Relaxed structures from a DFT study of OH on As's site in free-standing monolayer arsenene (buckled honeycomb)

They can include metastable forms and reference structures, such as a clean host or a free molecule. Learned potentials proposed many of the starting structures, and made any amorphous part.

A slab (As71HO, charge +2), relaxed in r2SCAN+rVV10:
73
Lattice="21.371 0 0 -10.6855 18.5078 0 0 0 17" pbc="T T F"
H 2.015 2.939 7.174
As 10.714 6.181 7.916
As 8.929 9.281 7.897
As 7.11 12.404 7.943
As 8.937 3.082 7.985
As 12.486 3.067 8.008
As -3.497 6.103 8.037
As 7.137 6.188 7.982
As 14.272 6.176 7.959
As -5.28 9.236 8.041
As 12.508 9.294 7.963
As 10.745 12.382 8
As 19.634 2.911 8.068
As 16.005 3.049 8.06
As 5.406 3.093 8.124
As 5.335 9.289 8.058
As 3.52 12.31 8.134
As -7.084 12.36 8.116
As 5.312 15.412 8.15
As 10.261 17.985 8.072
As -3.582 18.478 8.108
As -0.035 18.481 8.07
As 3.506 18.485 8.132
As 3.45 0.18 8.226
As 0.079 6.032 8.248
As 3.565 6.175 8.206
As -1.735 9.215 8.183
As 1.765 9.187 8.219
As -0.014 12.306 8.212
As -3.564 12.369 8.198
As -1.815 15.396 8.182
As 1.747 15.394 8.154
As -5.414 15.532 8.244
As 8.891 15.727 8.24
As 6.905 18.479 8.208
As 12.427 15.427 8.314
As 1.958 2.953 8.694
O 2.147 1.252 9.132
As 10.712 4.149 9.338
As 8.95 7.23 9.298
As 12.477 7.219 9.311
As 7.214 10.326 9.333
As 10.681 10.272 9.327
As 8.925 13.334 9.33
As 8.899 1.063 9.427
As 17.838 4.031 9.406
As 7.232 4.158 9.401
As 14.236 4.156 9.383
As 16.055 7.145 9.378
As 14.283 10.242 9.408
As 19.511 0.865 9.494
As 5.379 1.045 9.52
As 12.402 1.045 9.45
As -1.79 7.102 9.52
As 5.445 7.237 9.45
As -3.575 10.246 9.514
As 3.593 10.256 9.52
As 5.365 13.314 9.455
As 12.484 13.282 9.534
As 3.525 16.438 9.528
As -0.022 16.468 9.515
As 15.88 1.085 9.56
As -0.109 3.926 9.631
As 1.808 7.146 9.643
As 0.007 10.247 9.601
As -5.379 13.402 9.567
As -1.784 13.359 9.594
As 1.783 13.353 9.558
As -3.56 16.488 9.572
As 6.999 16.477 9.629
As -7.207 16.606 9.648
As 3.822 4.181 9.666
As 10.741 16.403 9.826

A slab (As71HO, charge +2), relaxed in r2SCAN+rVV10:
73
Lattice="21.371 0 0 -10.6855 18.5078 0 0 0 17" pbc="T T F"
H 1.552 2.954 7.205
As 14.221 6.182 7.917
As 12.421 9.298 7.945
As 16.009 9.283 7.86
As -3.537 12.413 7.897
As 12.452 3.074 8.035
As 16.001 3.084 8.021
As -3.567 6.188 7.986
As 10.66 6.183 7.979
As -1.76 9.293 8.047
As 14.189 12.391 7.951
As 5.302 2.929 8.089
As 8.933 3.062 8.082
As 7.06 6.115 8.08
As 8.837 9.243 8.071
As 0.058 12.316 8.136
As 10.639 12.367 8.113
As -1.739 15.422 8.131
As -6.692 18.003 8.055
As 0.067 18.495 8.145
As 3.606 18.487 8.115
As 19.531 3.099 8.16
As 0.006 6.18 8.231
As 5.301 9.223 8.238
As 7.125 12.376 8.246
As 1.829 15.402 8.183
As 5.383 15.402 8.239
As -5.324 15.741 8.203
As -3.335 18.494 8.2
As 7.147 18.485 8.159
As 0.111 0.193 8.252
As 3.49 6.043 8.291
As 1.809 9.193 8.253
As 3.586 12.312 8.262
As -8.869 15.44 8.292
As 8.973 15.541 8.276
As 1.608 2.962 8.725
O 1.42 1.26 9.157
As 12.466 7.234 9.31
As 15.987 7.248 9.283
As -3.653 10.339 9.295
As 14.261 10.286 9.285
As -5.358 13.34 9.278
As 7.101 4.035 9.436
As 10.702 4.165 9.408
As 14.225 4.164 9.36
As 17.704 4.175 9.427
As 8.889 7.154 9.411
As 10.664 10.252 9.409
As -1.807 13.321 9.429
As 5.429 0.866 9.492
As 12.53 1.053 9.48
As 16.038 1.074 9.475
As -1.883 7.251 9.454
As -0.036 10.266 9.527
As 12.463 13.289 9.503
As 0.033 16.444 9.534
As 9.056 1.088 9.568
As 19.562 1.054 9.562
As 5.357 7.107 9.571
As 7.147 10.252 9.562
As 1.774 13.36 9.586
As 8.958 13.407 9.594
As -3.436 16.48 9.603
As 3.583 16.475 9.563
As 7.131 16.494 9.623
As 3.677 3.93 9.664
As -0.256 4.192 9.697
As 1.753 7.154 9.679
As 3.555 10.254 9.652
As 5.351 13.366 9.651
As 10.784 16.609 9.661
As -7.17 16.406 9.795

A slab (As71HO, charge +2), relaxed in r2SCAN+rVV10:
73
Lattice="21.371 0 0 -10.6855 18.5078 0 0 0 17" pbc="T T F"
As 5.445 3.135 7.334
As 3.548 0.226 7.425
As 1.972 2.949 7.42
As 8.968 3.101 7.408
As 3.592 6.218 7.356
As 7.177 6.203 7.389
As 5.347 9.267 7.419
As -3.496 18.502 7.382
As 12.502 3.075 7.502
As 0.063 5.973 7.547
As 17.844 6.103 7.507
As 10.724 6.182 7.453
As 14.276 6.153 7.49
As -1.764 9.185 7.517
As 1.738 9.218 7.463
As -5.333 9.252 7.455
As 8.921 9.28 7.47
As 12.475 9.276 7.476
As -0.053 12.306 7.51
As 3.52 12.321 7.48
As 7.096 12.324 7.521
As -7.155 12.395 7.497
As -3.607 12.381 7.522
As -1.828 15.4 7.487
As 1.746 15.395 7.499
As 0.018 18.498 7.457
As 16.054 3.039 7.612
As 10.666 12.378 7.584
As 5.314 15.406 7.589
As -5.472 15.57 7.557
As 3.537 18.487 7.554
As 12.318 15.518 7.745
As 19.599 2.9 7.756
As 8.849 15.409 7.752
As 7.086 18.463 7.767
O 2.474 1.423 8.312
As 10.648 18.48 8.426
As 5.471 1.1 8.745
As 3.691 4.185 8.732
As 8.94 1.057 8.808
As 7.202 4.158 8.774
As 1.85 7.162 8.84
As 5.389 7.21 8.776
As 8.949 7.218 8.831
As 3.565 10.252 8.832
As 12.452 1.032 8.904
As 10.727 4.139 8.85
As 14.272 4.137 8.927
As -1.721 7.103 8.906
As 12.516 7.225 8.862
As 16.083 7.21 8.866
As -3.563 10.275 8.874
As 0.01 10.256 8.902
As 7.123 10.261 8.865
As 10.719 10.286 8.899
As 14.288 10.316 8.857
As 1.76 13.345 8.886
As 5.305 13.319 8.915
As -1.793 13.375 8.914
As -5.393 13.455 8.908
As 3.509 16.429 8.935
As -3.557 16.519 8.864
As -0.02 16.457 8.863
As 15.943 1.012 9.033
As 0.198 3.905 8.969
As 17.847 4.128 9.002
As 8.851 13.29 9.004
As 12.5 13.381 8.985
As -7.204 16.717 8.971
As 7.02 16.382 9.107
As 19.323 1.025 9.366
As 10.552 16.208 9.354
H 0.724 0.406 9.666

A slab (As71HO, charge +2, net moment 2 μB), relaxed in r2SCAN+rVV10:
73
Lattice="21.371 0 0 -10.6855 18.5078 0 0 0 17" pbc="T T F"
As 7.172 0.008 7.329
As 5.439 3.144 7.308
As 8.976 3.119 7.326
As 3.59 6.213 7.329
As 7.187 6.22 7.326
As 10.707 0.007 7.351
As 12.524 3.099 7.424
As 10.744 6.207 7.405
As 1.741 9.218 7.417
As 5.356 9.275 7.351
As 8.943 9.303 7.425
As -0.048 12.315 7.446
As 3.533 12.33 7.395
As -1.836 15.412 7.418
As 1.756 15.408 7.395
As 3.532 0.236 7.464
As 1.967 2.946 7.463
As -3.524 6.118 7.539
As 14.294 6.177 7.488
As -1.772 9.197 7.514
As -5.332 9.264 7.497
As 12.492 9.297 7.489
As 7.118 12.344 7.455
As -7.152 12.403 7.541
As -3.61 12.38 7.515
As 5.341 15.426 7.511
As 3.559 18.506 7.454
As 16.08 3.063 7.581
As 0.054 5.99 7.554
As 10.69 12.4 7.583
As -5.474 15.565 7.556
As 8.873 15.437 7.733
As 7.115 18.479 7.731
As 19.614 2.918 7.776
As 12.331 15.533 7.777
O 2.472 1.432 8.383
As 10.66 18.497 8.441
As 5.47 1.109 8.729
As 8.933 1.058 8.72
As 3.691 4.189 8.728
As 7.201 4.162 8.71
As 5.379 7.214 8.72
As 12.438 1.022 8.8
As 10.713 4.129 8.776
As 1.845 7.167 8.818
As 8.929 7.219 8.776
As 3.555 10.255 8.763
As 7.101 10.267 8.801
As 5.288 13.322 8.836
As 1.753 13.354 8.799
As 3.492 16.432 8.835
As -3.56 16.528 8.819
As -0.03 16.465 8.764
As 14.249 4.119 8.89
As -1.727 7.123 8.919
As 12.49 7.215 8.853
As 16.06 7.205 8.897
As -3.561 10.286 8.889
As 0.01 10.268 8.86
As 10.689 10.287 8.891
As 14.266 10.312 8.898
As -1.791 13.388 8.86
As -5.383 13.456 8.92
As 15.924 0.999 8.968
As 0.18 3.929 8.993
As 17.821 4.121 9.017
As 8.824 13.298 8.97
As 12.476 13.38 9.019
As -7.196 16.705 8.994
As 7.001 16.385 9.066
As 19.313 1.021 9.365
As 10.538 16.222 9.366
H 0.717 0.42 9.692

A slab (As71HO, charge +2), relaxed in r2SCAN+rVV10:
73
Lattice="21.371 0 0 -10.6855 18.5078 0 0 0 17" pbc="T T F"
As 12.441 3.093 7.409
As 16.009 3.09 7.446
As -0.054 18.453 7.445
As -1.805 3.124 7.491
As 8.853 3.112 7.507
As -3.578 6.194 7.542
As 10.648 6.186 7.519
As 14.23 6.192 7.498
As -6.479 18.374 7.543
As 3.525 18.476 7.492
As 7.083 18.477 7.509
As 0.054 0.111 7.64
As 0.03 6.211 7.616
As 7.101 6.193 7.623
As -5.341 9.266 7.645
As 8.909 9.312 7.573
As 12.461 9.267 7.577
As 7.141 12.387 7.645
As 10.733 12.41 7.593
As 1.794 15.39 7.618
As 5.375 15.414 7.611
As -8.793 15.501 7.601
As 8.977 15.536 7.629
As 1.754 3.025 7.723
As 3.5 6.092 7.739
As 1.804 9.249 7.712
As 5.318 9.244 7.687
As -1.76 9.25 7.658
As -7.084 12.313 7.693
As 0.015 12.324 7.709
As 3.578 12.332 7.694
As -1.785 15.398 7.712
As 5.364 3.061 7.812
As -3.536 12.3 7.752
As -5.229 15.235 7.793
As -3.833 18.341 7.78
O 1.375 1.25 8.668
As 8.932 1.058 8.832
As 12.404 1.068 8.817
As 14.219 4.103 8.821
As 15.976 1.06 8.854
As 19.52 1.076 8.872
As 10.707 4.096 8.854
As 17.762 4.114 8.87
As 8.917 7.246 8.943
As 12.443 7.175 8.903
As 15.997 7.165 8.941
As 3.574 16.483 8.95
As -0.068 4.128 8.95
As 7.2 4.167 9.038
As -1.808 7.166 8.982
As 14.214 10.235 9.027
As 7.158 10.3 9.006
As 10.699 10.332 8.956
As 5.369 13.397 9.042
As 8.969 13.437 8.987
As 12.507 13.437 8.998
As -6.989 16.484 9.017
As 0.035 16.499 8.972
As 7.139 16.503 8.982
As 10.82 16.564 9.009
As 1.75 7.189 9.096
As 5.343 7.165 9.059
As -3.545 10.216 9.074
As 0 10.261 9.078
As 3.577 10.288 9.095
As -1.752 13.351 9.112
As 1.799 13.38 9.065
As 3.512 4.02 9.165
As -5.331 13.22 9.184
As -3.541 16.345 9.194
As 5.319 1.098 9.308
H 1.094 1.383 9.591

A slab (As71HO), relaxed in r2SCAN+rVV10:
73
Lattice="21.371 0 0 -10.6855 18.5078 0 0 0 17" pbc="T T F"
As 1.781 3.562 7.247
H 1.782 2.1 7.656
As 5.346 3.029 7.848
As 19.587 3.028 7.847
As -0.062 6.33 7.855
As 3.624 6.331 7.856
As -3.557 6.195 8.042
As 7.118 6.196 8.046
As 8.888 3.072 8.077
As 12.466 3.076 8.132
As 16.044 3.071 8.076
As -1.807 9.323 8.14
As 5.369 9.323 8.145
As 1.781 9.365 8.06
As 10.685 6.164 8.156
As 14.246 6.164 8.154
As -5.345 9.255 8.231
As 8.906 9.256 8.236
As -0.013 12.401 8.218
As 3.576 12.401 8.221
As -10.441 18.372 8.173
As -7.37 18.373 8.172
As -3.703 18.471 8.188
As -0.04 18.498 8.193
As 3.601 18.497 8.194
As 7.264 18.47 8.19
As 12.465 9.243 8.275
As 10.694 12.3 8.349
As 14.237 12.3 8.346
As -3.585 12.357 8.274
As 7.146 12.357 8.281
As -5.359 15.389 8.289
As 8.92 15.389 8.293
As -1.81 15.451 8.266
As 1.781 15.458 8.25
As 5.372 15.451 8.271
As 12.466 15.31 8.356
O 1.781 0.433 9.042
As 0.109 4.138 8.965
As 3.452 4.138 8.965
As 7.022 4.091 9.341
As 17.91 4.092 9.339
As 1.78 7.209 9.259
As 5.119 1.114 9.418
As 19.813 1.114 9.419
As -1.758 7.207 9.404
As 5.319 7.206 9.408
As 12.466 1.046 9.528
As 8.807 1.058 9.5
As 16.124 1.059 9.501
As 10.656 4.087 9.49
As 14.276 4.087 9.489
As 8.867 7.142 9.516
As 16.066 7.142 9.512
As 0.008 10.295 9.51
As 3.552 10.295 9.513
As 12.466 7.14 9.568
As -3.552 10.274 9.598
As 7.113 10.274 9.604
As -1.789 13.387 9.627
As 1.78 13.392 9.603
As 5.35 13.387 9.633
As -3.603 16.475 9.638
As -0.013 16.483 9.614
As 3.573 16.484 9.616
As 7.164 16.476 9.642
As 10.67 10.216 9.67
As 14.263 10.216 9.667
As -5.345 13.354 9.686
As 8.906 13.354 9.691
As -7.129 16.425 9.66
As 10.691 16.425 9.662
As 12.467 13.286 9.753

A slab (As71HO), relaxed in r2SCAN+rVV10:
73
Lattice="21.371 0 0 -10.6855 18.5078 0 0 0 17" pbc="T T F"
As 10.616 0.011 6.921
As 14.313 0.01 6.917
As 12.464 3.077 6.912
As 14.266 6.135 6.941
As 8.884 9.2 6.933
As 12.464 9.197 6.92
As 16.046 9.201 6.919
As -3.581 12.347 6.872
As 7.142 12.346 6.88
As 10.684 12.261 6.886
As 14.246 12.261 6.882
As -0.008 12.377 6.899
As 3.57 12.375 6.903
As 12.466 15.274 6.855
As -5.379 15.427 6.861
As 8.939 15.425 6.86
As -1.825 15.473 6.89
As 1.78 15.465 6.893
As 5.385 15.471 6.889
As -10.322 18.451 6.916
As -7.489 18.452 6.923
As 6.893 0.041 6.992
As 18.037 0.038 6.982
As 8.836 3.08 6.968
As 16.093 3.078 6.953
As -3.502 6.128 7.03
As 7.063 6.128 7.049
As 10.662 6.135 6.95
As -1.774 9.27 6.956
As 1.782 9.279 7.031
As 5.337 9.27 6.97
As -1.614 3.12 7.194
As 5.176 3.122 7.208
As 0.054 6.203 7.204
As 3.511 6.205 7.212
As 1.781 2.988 7.901
As -5.375 13.362 8.234
As -1.815 13.404 8.244
As 5.375 13.405 8.248
As 8.936 13.364 8.238
As -7.209 16.401 8.226
As 10.769 16.402 8.224
As 8.796 1.021 8.313
As 12.467 1.023 8.268
As 16.136 1.022 8.303
As 10.675 4.073 8.307
As 14.26 4.073 8.298
As 8.897 7.169 8.343
As 12.468 7.153 8.304
As 16.037 7.168 8.327
As 10.676 10.229 8.283
As 14.258 10.228 8.276
As -3.581 10.31 8.277
As 7.142 10.313 8.29
As -0.024 10.36 8.324
As 3.582 10.36 8.331
As 12.467 13.261 8.263
As 1.78 13.412 8.262
As -3.642 16.45 8.279
As -0.025 16.463 8.272
As 3.585 16.463 8.27
As 7.201 16.451 8.275
As 5.002 0.962 8.415
As 19.927 0.962 8.405
As 7.114 4.072 8.437
As 17.817 4.073 8.419
As -1.806 7.277 8.417
As 5.365 7.278 8.433
As 1.778 7.335 8.55
As -0.112 4.304 8.76
As 3.668 4.305 8.768
O 1.779 1.83 9.31
H 1.78 2.317 10.145

A slab (As71HO), relaxed in r2SCAN+rVV10:
73
Lattice="21.371 0 0 -10.6855 18.5078 0 0 0 17" pbc="T T F"
As -3.582 12.338 7.224
As 7.142 12.339 7.225
As 10.684 12.254 7.242
As 14.246 12.254 7.241
As -0.009 12.369 7.239
As 3.569 12.369 7.239
As 12.465 15.274 7.23
As -5.375 15.419 7.232
As 8.935 15.419 7.234
As 1.78 15.463 7.25
As 10.619 0.008 7.301
As 14.313 0.008 7.302
As 12.466 3.07 7.303
As 10.663 6.125 7.325
As 14.268 6.125 7.326
As 8.885 9.19 7.285
As 12.465 9.186 7.283
As 16.045 9.189 7.285
As -1.777 9.256 7.31
As 5.337 9.258 7.309
As -1.824 15.469 7.251
As 5.384 15.469 7.253
As -10.351 18.443 7.322
As -7.461 18.443 7.321
As 6.898 0.034 7.371
As 18.032 0.034 7.375
As 8.835 3.074 7.352
As 16.096 3.073 7.355
As -3.504 6.117 7.419
As 7.064 6.118 7.417
As 1.78 9.264 7.369
As -1.61 3.121 7.608
As 5.169 3.12 7.604
As 0.047 6.185 7.581
As 3.512 6.187 7.578
As 1.78 3.014 8.294
As 10.674 10.221 8.637
As 14.257 10.222 8.637
As -3.577 10.305 8.632
As 7.137 10.305 8.632
As 12.466 13.25 8.624
As -5.371 13.348 8.594
As 8.931 13.348 8.596
As -1.812 13.392 8.593
As 1.78 13.399 8.603
As 5.371 13.392 8.594
As -7.202 16.38 8.61
As 10.762 16.381 8.611
As -0.024 16.451 8.637
As 3.583 16.451 8.639
As 8.8 1.013 8.696
As 12.465 1.015 8.657
As 16.131 1.013 8.699
As 10.673 4.069 8.692
As 14.257 4.069 8.693
As 12.465 7.15 8.678
As 8.895 7.167 8.707
As 16.036 7.167 8.709
As -0.021 10.352 8.664
As 3.58 10.352 8.664
As -3.636 16.439 8.651
As 7.196 16.438 8.654
As 5.025 0.959 8.812
As 19.907 0.958 8.814
As 7.115 4.073 8.821
As 17.815 4.072 8.824
As -1.802 7.277 8.789
As 5.362 7.278 8.787
As 1.78 7.333 8.904
As -0.106 4.313 9.175
As 3.666 4.314 9.17
H 1.784 1.038 9.459
O 1.785 1.954 9.776

A slab (As71HO), relaxed in r2SCAN+rVV10:
73
Lattice="21.371 0 0 -10.6855 18.5078 0 0 0 17" pbc="T T F"
As 10.416 18.354 7.542
As 3.656 0.149 7.81
As -1.76 3.053 7.815
As 1.955 3.094 7.818
As -8.922 15.457 7.802
As 0.08 6.095 7.93
As 17.812 6.144 7.894
As -1.758 9.227 7.92
As 16.023 9.249 7.906
As -3.572 12.369 7.913
As 14.227 12.352 7.882
As 8.856 15.355 7.89
As -5.366 15.529 7.916
As 7.04 18.501 7.895
As 7.144 0.021 8.001
As 10.668 0.013 8.037
As 5.442 3.143 8.022
As 16.024 3.055 7.962
As 3.589 6.176 8.01
As 14.246 6.164 7.985
As 1.784 9.232 7.994
As 5.344 9.231 8.041
As 12.461 9.253 7.981
As -0.011 12.33 7.975
As 3.544 12.321 8.009
As 7.097 12.303 8.003
As 10.657 12.348 7.952
As -1.796 15.436 7.985
As 1.758 15.415 8.007
As 5.309 15.404 7.974
As 3.519 18.502 8.006
As 8.946 3.112 8.084
As 12.479 3.086 8.055
As 7.168 6.191 8.086
As 10.7 6.177 8.076
As 8.912 9.262 8.052
H 1.347 0.778 8.376
O 2.231 1.288 8.631
As 19.626 0.964 9.12
As 10.65 16.513 9.113
As 0.079 3.946 9.218
As 12.468 13.437 9.239
As -7.228 16.602 9.205
As 16 1.01 9.349
As 5.332 1.057 9.338
As 3.584 4.088 9.344
As 17.87 4.079 9.252
As -1.761 7.131 9.264
As 16.064 7.2 9.295
As -3.568 10.28 9.265
As -0.021 10.261 9.334
As 14.267 10.314 9.289
As -5.391 13.418 9.251
As -1.81 13.36 9.328
As 8.877 13.351 9.342
As 7.127 16.452 9.278
As 8.899 1.033 9.419
As 12.457 1.019 9.413
As 14.298 4.118 9.374
As 1.779 7.166 9.362
As 5.346 7.19 9.425
As 12.509 7.223 9.391
As 3.546 10.266 9.386
As 7.113 10.278 9.413
As 10.716 10.324 9.367
As 1.754 13.351 9.369
As 5.328 13.361 9.367
As -0.022 16.445 9.381
As 3.55 16.439 9.368
As -3.59 16.465 9.35
As 7.174 4.141 9.458
As 10.732 4.125 9.455
As 8.939 7.232 9.455

A slab (As71HO, charge +1, net moment 1 μB), relaxed in r2SCAN+rVV10:
73
Lattice="21.371 0 0 -10.6855 18.5078 0 0 0 17" pbc="T T F"
As 10.405 18.348 7.603
As -1.751 3.07 7.829
As 16.033 3.068 7.842
As 14.266 6.172 7.843
As 12.478 9.268 7.844
As 10.673 12.35 7.845
As 8.829 15.372 7.816
As -8.904 15.457 7.823
As 7.044 18.466 7.815
As 12.473 3.084 7.883
As -3.534 6.157 7.862
As 10.697 6.177 7.893
As -5.324 9.264 7.86
As 8.907 9.261 7.893
As 7.09 12.32 7.892
As -7.121 12.367 7.857
As 5.291 15.392 7.891
As -0.016 18.501 7.944
As 3.53 18.486 7.882
As 3.614 0.133 7.966
As 1.921 3.065 7.973
As 5.406 3.122 8.013
As 8.924 3.101 7.956
As 0.087 6.093 7.984
As 3.568 6.186 7.996
As 7.147 6.18 7.964
As -1.747 9.233 7.957
As 1.77 9.232 8.011
As 5.329 9.242 7.96
As -0.018 12.326 8.003
As 3.528 12.315 7.968
As -3.563 12.375 7.952
As -1.805 15.422 7.997
As 1.746 15.402 7.96
As -5.367 15.534 7.971
As -3.546 18.505 7.981
H 1.415 0.818 8.863
O 2.269 1.31 8.942
As 19.583 0.97 9.13
As 10.633 16.475 9.128
As 16.002 1.023 9.232
As 14.274 4.121 9.226
As 17.829 4.083 9.211
As 12.5 7.216 9.227
As 16.045 7.196 9.223
As 10.709 10.301 9.231
As 14.255 10.298 9.222
As 8.889 13.348 9.237
As 12.453 13.401 9.208
As 7.101 16.438 9.22
As 12.472 1.04 9.277
As 8.925 1.051 9.337
As 0.031 3.962 9.316
As 10.732 4.134 9.288
As -1.774 7.13 9.295
As 8.948 7.225 9.294
As -3.582 10.271 9.286
As 7.138 10.281 9.291
As -5.397 13.407 9.287
As 5.337 13.357 9.296
As -0.009 16.462 9.346
As 3.549 16.452 9.289
As -7.237 16.554 9.306
As 5.386 1.058 9.379
As 3.611 4.133 9.386
As 7.191 4.149 9.37
As 1.796 7.176 9.397
As 5.375 7.202 9.352
As -0.013 10.266 9.379
As 3.567 10.27 9.36
As -1.802 13.365 9.371
As 1.771 13.362 9.36
As -3.572 16.474 9.382

A slab (As71HO, charge +1, net moment 1 μB), relaxed in r2SCAN+rVV10:
73
Lattice="21.371 0 0 -10.6855 18.5078 0 0 0 17" pbc="T T F"
As 8.892 3.073 6.918
As 12.465 3.079 6.878
As 16.039 3.074 6.917
As 10.678 6.157 6.904
As 14.254 6.157 6.903
As -1.771 9.247 6.941
As 5.332 9.247 6.941
As 8.898 9.237 6.913
As 12.466 9.238 6.91
As 16.034 9.237 6.913
As -3.57 12.348 6.926
As -0.004 12.337 6.934
As 3.564 12.337 6.934
As 7.13 12.348 6.926
As 10.686 12.321 6.936
As 14.246 12.321 6.936
As -1.8 15.423 6.934
As 1.78 15.415 6.914
As 5.361 15.423 6.933
As -7.097 18.43 6.938
As 10.66 18.431 6.938
As -0.027 18.488 6.893
As 3.586 18.488 6.893
As -3.542 6.141 6.956
As 7.103 6.14 6.957
As 1.78 9.236 6.986
As -5.349 15.433 6.965
As 8.91 15.433 6.964
As 12.466 15.398 6.965
As -3.624 18.489 6.965
As 7.184 18.49 6.963
As -1.732 3.083 7.073
As 5.293 3.082 7.075
As 0.044 6.135 7.061
As 3.517 6.134 7.062
As 1.781 2.748 7.825
As 8.897 1.028 8.299
As 12.466 1.027 8.251
As 16.034 1.028 8.297
As 10.693 4.098 8.272
As 14.238 4.098 8.271
As -1.795 7.203 8.347
As 5.356 7.203 8.348
As 8.907 7.183 8.295
As 12.466 7.178 8.277
As 16.025 7.183 8.295
As -3.573 10.277 8.297
As -0.012 10.293 8.328
As 3.572 10.293 8.329
As 7.134 10.277 8.297
As 10.683 10.253 8.294
As 14.249 10.253 8.294
As -5.358 13.35 8.323
As 12.466 13.333 8.325
As -1.792 13.367 8.309
As 1.78 13.372 8.304
As 5.353 13.367 8.308
As 8.918 13.35 8.322
As -3.577 16.449 8.347
As 7.138 16.45 8.344
As -0.003 16.454 8.291
As 3.563 16.455 8.29
As 5.244 0.988 8.392
As 19.687 0.989 8.39
As 7.157 4.094 8.354
As 17.774 4.094 8.353
As 1.78 7.229 8.434
As -7.165 16.471 8.362
As 10.724 16.472 8.36
As -0.106 4.19 8.571
As 3.667 4.19 8.572
O 1.78 1.721 9.318
H 1.78 2.257 10.122

A slab (As71HO, charge +1, net moment 1 μB), relaxed in r2SCAN+rVV10:
73
Lattice="21.371 0 0 -10.6855 18.5078 0 0 0 17" pbc="T T F"
As 8.893 3.068 7.163
As 12.462 3.085 7.178
As 7.102 6.15 7.177
As 10.678 6.164 7.169
As 14.251 6.166 7.217
As -5.338 9.245 7.223
As 8.898 9.249 7.172
As 12.466 9.249 7.192
As 5.329 9.258 7.199
As -7.12 12.336 7.219
As -3.56 12.339 7.232
As -0.001 12.335 7.236
As 3.566 12.346 7.223
As 10.685 12.334 7.206
As 7.131 12.369 7.207
As -5.337 15.419 7.241
As -1.789 15.419 7.228
As 1.786 15.418 7.218
As 5.362 15.436 7.241
As 12.457 15.419 7.224
As -7.151 18.456 7.198
As -3.601 18.487 7.222
As -0.01 18.487 7.185
As 3.594 18.497 7.209
As 17.865 -0.001 7.3
As 5.28 3.081 7.257
As 16.026 3.087 7.263
As 3.501 6.14 7.281
As 17.816 6.145 7.299
As -1.77 9.237 7.253
As 1.773 9.237 7.265
As 8.906 15.467 7.263
As 10.617 18.498 7.251
As 0.03 6.106 7.38
As -1.771 3.096 7.454
As 1.691 2.705 8.2
As 10.668 4.107 8.542
As 8.893 7.186 8.542
As 5.259 1.006 8.597
As 8.901 1.034 8.565
As 12.466 1.034 8.555
As 16.027 1.035 8.633
As 7.135 4.098 8.563
As 14.211 4.112 8.594
As 5.356 7.189 8.58
As 12.448 7.192 8.564
As 16.01 7.203 8.619
As -3.566 10.274 8.608
As -0.003 10.288 8.629
As 3.577 10.289 8.602
As 7.136 10.279 8.562
As 10.677 10.263 8.564
As 14.241 10.272 8.584
As -5.349 13.352 8.615
As -1.784 13.367 8.611
As 1.788 13.37 8.603
As 5.358 13.369 8.603
As 8.93 13.364 8.603
As 12.463 13.355 8.592
As -7.148 16.471 8.602
As -3.569 16.454 8.619
As 0.003 16.457 8.589
As 3.566 16.458 8.601
As 10.748 16.507 8.644
As 17.739 4.115 8.719
As -1.787 7.199 8.672
As 1.799 7.221 8.703
As 7.141 16.455 8.665
As 19.672 0.998 8.762
As 3.668 4.176 8.762
As -0.128 4.201 8.951
H 2.172 1.113 9.804
O 1.669 1.938 9.837

A slab (As71HO, charge +1, net moment 1 μB), relaxed in r2SCAN+rVV10:
73
Lattice="21.371 0 0 -10.6855 18.5078 0 0 0 17" pbc="T T F"
As 1.78 3.588 7.27
H 1.781 2.116 7.65
As 5.343 3.035 7.874
As 19.588 3.035 7.875
As -0.067 6.337 7.884
As 3.628 6.338 7.883
As 8.884 3.078 8.099
As 16.047 3.078 8.099
As -3.556 6.199 8.067
As 7.116 6.2 8.067
As -1.81 9.325 8.148
As 5.37 9.325 8.147
As 1.78 9.365 8.062
As 10.642 -0.001 8.206
As 14.288 0 8.206
As 12.465 3.082 8.152
As 10.684 6.165 8.168
As 14.247 6.165 8.168
As -5.345 9.257 8.234
As 8.905 9.257 8.234
As -0.013 12.405 8.206
As 3.572 12.405 8.206
As 1.779 15.47 8.246
As -10.438 18.383 8.175
As -7.373 18.382 8.175
As -3.712 18.48 8.199
As 7.271 18.48 8.198
As 12.465 9.242 8.268
As 10.692 12.3 8.32
As 14.238 12.3 8.321
As -3.582 12.357 8.261
As 7.142 12.357 8.26
As 12.465 15.314 8.315
As -5.353 15.388 8.265
As 8.912 15.387 8.263
As -1.809 15.46 8.259
As 5.368 15.459 8.259
As 0.11 4.138 9.003
As 3.451 4.139 9.002
O 1.779 0.404 9.067
As 1.781 7.212 9.289
As 7.02 4.085 9.379
As 17.912 4.084 9.379
As -1.76 7.209 9.44
As 5.321 7.21 9.438
As 5.113 1.105 9.451
As 8.802 1.051 9.529
As 16.129 1.051 9.529
As 19.818 1.104 9.451
As 10.655 4.08 9.522
As 14.276 4.08 9.523
As 8.869 7.137 9.539
As 16.063 7.137 9.539
As 0.009 10.295 9.518
As 3.551 10.295 9.518
As 12.465 1.04 9.557
As 12.466 7.133 9.587
As -3.553 10.273 9.61
As 7.113 10.273 9.609
As -1.788 13.381 9.625
As 1.78 13.387 9.602
As 5.347 13.38 9.624
As -7.127 16.4 9.644
As 10.686 16.4 9.642
As -3.606 16.461 9.642
As -0.014 16.476 9.628
As 3.574 16.476 9.628
As 7.165 16.461 9.641
As 10.673 10.213 9.669
As 14.258 10.213 9.669
As -5.345 13.344 9.675
As 8.904 13.344 9.674
As 12.465 13.28 9.73
